- ordered W₀.₁₂₅Mo₀.₈₇₅ [P4/mmm, No. 123], (100) slab: the study of adsorption in HSE06 (starting from r2SCAN's structures) (remark: on one of two sides that nearly tie) hydrogen adsorption energy calculated with the HSE06 hybrid functional -0.893 eV
- HfNi₂B₂ [I4/mmm, No. 139], (112) slab: the study of adsorption in HSE06 (starting from r2SCAN's structures) hydrogen adsorption energy calculated with the HSE06 hybrid functional -0.79 eV, sulfur adsorption energy calculated with the HSE06 hybrid functional -1.95 eV, HSE06 adsorption energy difference ΔE_H* − ΔE_S* 1.16 eV